DFT results

Task: estimate the MACE-MPA-0+D3(BJ) (machine-learned potential) result for rhombohedral magnesium scandium gallium oxide (MgScGaO4) in R3m (-0.5% [0001] uniaxial strain).
Answer: strain energy Es 0.153 meV per atom and uniaxial normal stress (compression negative) -0.875 GPa

Q: What does SevenNet-0 (machine-learned potential) give for BaFeO3 in P63/mmc (+6.75% shear strain between [1-100] and [11-20])?
A: The strain energy Es is 6.856 meV per atom and the tangential stress is 2.225 GPa.

Task: estimate the rigid-ion Morse (force field) result for ZrTi3O8 in P1 (+1% biaxial strain in the (001) plane) (remark: doubtful).
Answer: strain energy Es 1.785 meV per atom and direction-averaged in-plane stress σip (positive for tension) 2.345 GPa

Task: estimate the GFN1-xTB (tight binding) result for GaAl2As2P in Cm (+1.2% uniaxial strain along [100]).
Answer: strain energy Es 1.005 meV per atom and uniaxial normal stress (compression negative) 1.212 GPa

Task: estimate the DFT (PBEsol) result for a sheet of SiV2MoO10 (+3% uniaxial strain in its plane, at right angles to a shortest lattice vector, other dimensions held).
Answer: strain energy Es 2.562 meV per atom and uniaxial membrane stress (negative in compression) 1.255 N/m

Q: What does DFT-LDA give for monoclinic GeSiN2O in P21 (-2% (100) biaxial strain)?
A: The strain energy Es is 7.214 meV per atom and the direction-averaged in-plane stress σip (positive for tension) is -4.501 GPa.

Q: What does DFT (PBE) give for a freestanding sheet of Hf3Se5Te (uniaxially strained by +0.8% along a shortest lattice vector)?
A: The strain energy Es is 0.501 meV per atom and the uniaxial membrane stress (negative in compression) is 0.499 N/m.

Task: estimate the PET-OMat-S (machine-learned potential) result for rhombohedral indium gallium nitride (InGa5N6) in R3 (+0.8% (11-20) biaxial strain).
Answer: strain energy Es 1.664 meV per atom and direction-averaged in-plane stress σip (positive for tension) 2.622 GPa

Task: estimate the PET-OMat-S (machine-learned potential) result for cubic AsTe in Fm-3m (+0.5% (111) biaxial strain).
Answer: strain energy Es 0.120 meV per atom and direction-averaged in-plane stress σip (positive for tension) 0.180 GPa

Q: What does CHGNet 0.3.0 (machine-learned potential) give for orthorhombic CuGe3Te4 in Cmmm (uniaxial [001] strain of +1.6%, laterally clamped)?
A: The strain energy Es is 1.137 meV per atom and the uniaxial normal stress (compression negative) is 0.798 GPa.

Q: What does DFT (PBEsol) give for monoclinic InAlGa2As2Bi2 in Pm (+1.2% [001]/[010] shear strain)?
A: The strain energy Es is 0.306 meV per atom and the tangential stress is 0.283 GPa.

Task: estimate the DFT (PBEsol) result for hexagonal scandium gallium oxide (ScGaO3) in P63/mmc (-1% [0001] uniaxial strain).
Answer: strain energy Es 0.692 meV per atom and uniaxial normal stress (compression negative) -1.857 GPa

Q: What does MACE-MPA-0 (machine-learned potential) give for pentlandite Co9S8 (+2.25% (001) biaxial strain)?
A: The strain energy Es is 9.546 meV per atom and the direction-averaged in-plane stress σip (positive for tension) is 4.748 GPa.

Task: estimate the DFT-LDA result for orthorhombic SiSn in Pmma (-2.4% (001) biaxial strain).
Answer: strain energy Es 9.838 meV per atom and direction-averaged in-plane stress σip (positive for tension) -2.783 GPa

Q: What does SevenNet-0 (machine-learned potential) give for monoclinic strontium ruthenium iridium oxide (Sr4RuIrO8) in C2/m (-1% (010) biaxial strain)?
A: The strain energy Es is 1.626 meV per atom and the direction-averaged in-plane stress σip (positive for tension) is -1.859 GPa.

Q: What does LAK give for orthorhombic Al4PAs3 in Pmm2 (+1% (001) biaxial strain)?
A: The strain energy Es is 1.839 meV per atom and the direction-averaged in-plane stress σip (positive for tension) is 1.273 GPa.